DFT results

| Crystal | Symmetry | System | Method | Remark | Result |
|---|---|---|---|---|---|
| Ca2Ir2ZnAl | Ibam | - | DFT-r2SCAN | - | magnitude of e²qQ/h at the Ir site 61.3 MHz; Ir NQR frequency ν_NQR (highest line) 33.9 MHz |
| Sc4In2O9 | P-3c1 | Sc vacancy, site 4d at 1/3 2/3 0.31 | DFT-HSE06 | further charges may be stable | transition level (+/-) above Ev 1.54 eV; transition level (+/-) below Ec 3.88 eV |
| rhombohedral NiMnTeS | R3m | - | r²SCAN+SOC | - | local orbital moment on Ni for spin quantisation along the c axis 0.029 μB; local orbital moment on Mn for spin quantisation along the c axis 0.012 μB; local orbital moment on Te for spin quantisation along the c axis 0.002 μB; μ_orb of Mn (spins ∥ a) 0.008 μB |
| triple perovskite NaBa3Ir2O9 | P63/mmc | 193Ir Mössbauer spectroscopy | DFT-r2SCAN | - | QS(Ir) -2.27 mm/s; EFG tensor eigenvalue Vzz for Ir -14.7 ×10²¹ V/m²; Ir quadrupolar asymmetry parameter ηQ 0.00 |
| rhombohedral SrHf4(AsO4)6 | R-3 | at 300 K | DFT-r2SCAN | - | κ_lat 0.99 W/(m·K); isotopically pure κph 0.99 W/(m·K); lattice thermal conductivity including grain-boundary scattering (100 nm grains) 0.91 W/(m·K); thermal diffusivity α (lattice only) 0.51 mm²/s; mode-heat-capacity-weighted average anharmonic linewidth as a percentage of frequency 4.0 |
| amorphous Ni68Ti12Ta11N9 | - | - | DFT-r2SCAN | a learned potential made the glass; the density missed its lab check | mean coordination by solid-angle shells 11.393; mean bond length by solid-angle shells 2.532 Å |
| trigonal lithium strontium orthosilicate | P3121 | holes | HSE06+SOC | The holes are so heavy that they may hop rather than move in bands, which the calculation assumes | 900 K Seebeck coefficient when doped to 1e+18 carriers per cubic centimeter 882 uV/K; 900 K Seebeck coefficient when doped to 1e+19 carriers per cubic centimeter 683 uV/K; 900 K Seebeck coefficient when doped to 1e+20 carriers per cubic centimeter 485 uV/K; 900 K Seebeck coefficient when doped to 1e+21 carriers per cubic centimeter 289 uV/K |
| La7AgMn8O23 | Pm | - | r²SCAN+U | - | Mn 3d electron count per atom (filled states) 4.9; occupied Mn 3d band center relative to the Fermi level -4.35 eV; O 2p electron count per atom (filled states) 4.9; occupied O 2p band center relative to the Fermi level -3.96 eV |
| TiV2Pd9 | P4/mmm | - | r²SCAN+SOC | - | magnetic anisotropy constant K -0.057 MJ/m³; MCA energy -0.031 meV per magnetic atom |
| Ca2ZnRuO6 | C2/m | - | DFT-HSE06 | - | optical dielectric constant 7.19; refractive index (RI) 2.68; n_max − n_min 0.387; reflectance in the transparent region below the gap 0.209; electronic polarizability αe 18.5 Å³ per formula unit |
| tetragonal Y2CoIrB2N2 | P-4m2 | - | DFT-r2SCAN | - | EFG tensor eigenvalue Vzz for Ir 27.3 ×10²¹ V/m²; Ir quadrupolar asymmetry parameter ηQ 0.00; magnitude of e²qQ/h at the Ir site 538 MHz; Ir NQR frequency ν_NQR (highest line) 269 MHz; EFG tensor eigenvalue Vzz for B -0.83 ×10²¹ V/m² |
| monoclinic SnO2Se2Cl8 | C2/c | - | r²SCAN+rVV10 | - | root-mean-square displacement of Sn along one axis at 0 K 0.043 angstrom; root-mean-square displacement of O along one axis at 0 K 0.069 angstrom; root-mean-square displacement of Se along one axis at 0 K 0.049 angstrom; root-mean-square displacement of Cl along one axis at 0 K 0.070 angstrom |
| rhombohedral AgBi(SO4)2 | R-3 | holes | HSE06+SOC | - | 300 K Seebeck coefficient when doped to 1e+18 carriers per cubic centimeter 736 uV/K; 300 K Seebeck coefficient when doped to 1e+19 carriers per cubic centimeter 538 uV/K; 300 K Seebeck coefficient when doped to 1e+20 carriers per cubic centimeter 341 uV/K; 300 K Seebeck coefficient when doped to 1e+21 carriers per cubic centimeter 158 uV/K |
| triclinic Ag6Mo10O33 | P-1 | vanadium atom occupying a Mo lattice site, site 2i at 0.18 -0.0 0.68, in equilibrium with the phases into which the crystal would decompose | r²SCAN with HSE06 band edges | further charges may be stable | ΔEf(q = -1) with the Fermi energy at the VBM 2.23 eV |
| SrLaAsSe | R3m | Mn on La's site, in the growth that favours it most | r²SCAN+rVV10 with HSE06 band edges | - | ΔEf(q = +3) with the Fermi energy at the VBM 0.93 eV |
| orthorhombic Hf2Ti3Bi | Fmmm | - | r²SCAN+SOC | - | magnetic anisotropy constant K 0.37 MJ/m³; MCA energy 0.093 meV per magnetic atom |
| hexagonal VFeB4 | P6/mmm | - | r²SCAN+SOC | - | local orbital moment on Fe for spin quantisation along the c axis 0.036 μB; Fe orbital magnetic moment (spin quantization axis along [120]) 0.026 μB |
| monoclinic La2AuS4 | P21/c | 197Au Mössbauer spectroscopy | DFT-r2SCAN | - | QS(Au) -4.20 mm/s; EFG tensor eigenvalue Vzz for Au -34.9 ×10²¹ V/m²; Au quadrupolar asymmetry parameter ηQ 0.93 |
| trigonal FeTiIrO6 | P-31c | 193Ir Mössbauer spectroscopy | DFT-r2SCAN | - | QS(Ir) 1.25 mm/s; EFG tensor eigenvalue Vzz for Ir 8.09 ×10²¹ V/m²; Ir quadrupolar asymmetry parameter ηQ 0.00 |
| Bi2Te3 on GeI2 | - | - | r²SCAN+rVV10 with HSE06 band edges | - | CBO (Bi2Te3 relative to GeI2) -1.521 eV |
| tetragonal Rb2(N3)I | P4/mbm | - | r²SCAN+rVV10 and r²SCAN | - | m*_pol (electron) 2.5 m_0 |
| tetragonal MgNiPt6 | P4/mmm | - | DFT-r2SCAN | - | Ni quadrupolar asymmetry parameter ηQ 0.18 |
| Sr4SeS3 | C2/m | interstitial Se | r²SCAN+rVV10 with HSE06 band edges | - | N_unpaired (q = -2) 0.00 |
| tetragonal double perovskite Sr2GaSbO6 | - | point defect Ga_Sb, in the growth that favours it most | r²SCAN with HSE06 band edges | - | ΔEf(q = +1) with the Fermi energy at the VBM 1.90 eV |